{"compound": "Al", "space_group": "Fm-3m", "system": "substitutional Hf", "method": "r²SCAN + defect scattering theory", "residual resistivity in the dilute limit [μΩ cm per at.%]": 6.09}
{"compound": "vanadium silicide VSi2", "space_group": "P6222", "system": "Cu dopant on a Si site", "method": "PBEsol + defect scattering theory", "remark": "not checked against measurements; only the initial slope, as a whole at.% may add far less", "residual resistivity in the dilute limit (averaged over directions) [μΩ cm per at.%]": 33.8}
{"compound": "Al3Zr", "space_group": "I4/mmm", "system": "Ru on Al's site, the 4e Al site, D023 structure", "method": "LAK + defect scattering theory", "remark": "not checked against measurements", "residual resistivity in the dilute limit (averaged over directions) [μΩ cm per at.%]": 69.0}
{"compound": "intermetallic AuAl2", "space_group": "Fm-3m", "system": "off-center N on the Au site", "method": "PBEsol + defect scattering theory", "remark": "not checked against measurements; spin-orbit coupling would change it", "residual resistivity in the dilute limit [μΩ cm per at.%]": 16.3}